Ti4Co7Si4 in R3m by r²SCAN (remark: the magnetic order is undecided) -> net spin moment 0.33 μB per atom
MnTi7O16 in P2/m by r²SCAN -> crystal density 4.36 g/cm³, E_hull (compound itself excluded from the hull) 19 meV atom⁻¹, cohesive energy 6.54 eV/atom
Mg4Ni3Ga2O10 in P-1 by HSE06 -> theoretical minimum direct energy gap 4.56 eV, crystal density 5.24 g/cm³, E_hull (compound itself excluded from the hull) 53 meV atom⁻¹
Sr2YGa2S6F in P-421m by an estimate of Ce³⁺'s light (r2SCAN+U ΔSCF and a learned potential's force constants) (remark: in a strongly distorted host) -> estimated Stokes shift for trivalent cerium 0.29 eV, estimated FWHM of each of the two Ce³⁺ emission bands at room temperature 216 meV
Sr3Ca3CuNi4O15 in P1 by HSE06 -> theoretical minimum direct energy gap 2.31 eV
In6Al29P36H3 in P3m1 by r²SCAN -> volume per atom 20.9 Å^3/atom
La6N5F in C2/m, (10-1) surface by r²SCAN -> non-dissociative N2 adsorption energy with the r2SCAN functional -0.58 eV
BaNi2P4 in Cccm, (100) surface, no spin by GGA-PBEsol -> surface energy σ 0.81 J/m^2
Y4Th3Te12 in Cm by r2SCAN+D4 -> ΔE_f -1.52 eV/atom
Al4HfCSe6 in F-43m by r²SCAN -> theoretical minimum direct energy gap 1.53 eV
Cd2V2O7 in Fd-3m by r2SCAN+U -> ΔE_f -1.98 eV/atom
Pb2P2S6 in P21/c by HSE06 with spin-orbit coupling -> E_g,dir − E_g (HSE06+SOC) 0.17 eV, HSE06 energy gap without minus with spin-orbit interaction 0.33 eV